Computed values

When BaBS3 [#14] is calculated with a fit to the RPA's screening (on r2SCAN's bands), the inverse screening length is 1.19 Å⁻¹.

We ran a fit to the RPA's screening (on r2SCAN's bands) on HgZnS2 [R3m] and found that its inverse screening length is 1.25 Å⁻¹.

When Ca2TeS [#160] is calculated with a fit to the RPA's screening (on r2SCAN's bands), the inverse screening length is 1.12 Å⁻¹.

When lithium dysprosium phosphide (Li3DyP2) [#164] is calculated with a fit to the RPA's screening (on r2SCAN's bands), the inverse screening length is 1.22 Å⁻¹.